First-principles data

Calculations on orthorhombic Cs$_{2}$HfO$_{3}$ (110) (space group Cmcm) with r2SCAN+rVV10 yield an electron affinity χ from a semilocal functional of -1.07 eV and a VBM depth below vacuum (semi-local functional) of 3.47 eV.
With r2SCAN, we obtain for cubic Fe$_{3}$Ni$_{20}$B$_{6}$ (space group Fm$\bar{3}$m) a magnetic moment per atom of 0.5 μB per atom.
Calculations on hexagonal Nb$_{5}$Al$_{3}$C (space group P6$_{3}$/mcm) with r2SCAN yield a modulus of elasticity in shear of 117 GPa and a Young's modulus of 286 GPa.
Calculations on monoclinic Mo$_{3}$S$_{7}$Cl$_{4}$ (space group P2$_{1}$/c) with r2SCAN+rVV10 yield a magnetic moment per atom of 0.0 μB per atom.
With the study of doping limits (r2SCAN+rVV10, against HSE06's band edges), we obtain for monoclinic Ag$_{2}$ZnSiS$_{4}$ (space group Pc) an n-type doping limit below the CBM of 1.239 eV and a p-type doping limit above the VBM of 0.33 eV.
Calculations on orthorhombic BiO(NO$_{3}$) (space group Pcca) with r2SCAN+D4 yield a crystal density of 6.44 g/cc and a decomposition energy (negative if stable) of -25 meV/atom. In the lab, BiO(NO3) (phase not stated) shows a density of 4.93 g/cm³ (298 K).
With r2SCAN+rVV10, we obtain for orthorhombic ErAsTe (space group Pnma) a ΔE$_{f}$ of -1.4 eV per atom.
With r2SCAN+rVV10, we obtain for rhombohedral Sb$_{8}$Te$_{9}$ (space group R$\bar{3}$m) a ΔE$_{f}$ of -0.1 eV per atom.
Calculations on (SeClF5)(SeF6)11 (space group P1) with optB86b-vdW yield a ΔE$_{f}$ of -1.6 eV per atom.
With r2SCAN, we obtain for BaSr2O3 (space group P-3m1) (gap: HSE06, wavelength: 589, thickness: 500) a calculated Kane energy at the minimum direct band gap of 1.28 eV.
Calculations on Y2Co2In (space group Immm) with r2SCAN yield a modulus of elasticity in shear of 35 GPa and a Young's modulus of 91 GPa.
With r2SCAN, we obtain for Bi2MgTe4 (space group R-3m) a magnetic moment per atom of 0.0 μB per atom.
Calculations on the (101) surface of RbNa2Bi (space group Pmmn) with r2SCAN+rVV10 yield a specific surface energy of 0.3 J m-2.
With OFR2, we obtain for Fe8Al (space group I4/mmm) a ΔE$_{f}$ of -0.1 eV per atom.
With r2SCAN, we obtain for the (310) surface of Y3BBr3 (space group I4132) a specific surface energy of 0.6 J m-2.
Calculations on orthorhombic SrLaCuS$_{3}$ (space group Cmcm) with a fit to the RPA's screening (on r2SCAN's bands) yield a screening wavenumber of 1.28 Å⁻¹.